When mercury on the aluminum site in 2H-AlN (charge +1, spin 1, about Cs symmetry, nucleus: Al with 4 N at 1.87 to 1.92 Å, 1.92 Å from the atom with the most spin) is calculated with HSE06 hybrid DFT, the aluminum-27 nuclear quadrupole coupling eQV_zz/h is 6.51 MHz, the electric field gradient asymmetry parameter is 0.29, the net unpaired spin inside the atomic Voronoi polyhedron is 0.000 electrons, the s-orbital spin population in the atom's PAW sphere is -0.002 electrons, the spin-up minus spin-down p occupation in the atom's PAW sphere is -0.003 electrons and the N<sub>d</sub>↑ − N<sub>d</sub>↓ in the atom's PAW sphere is 0.003 electrons.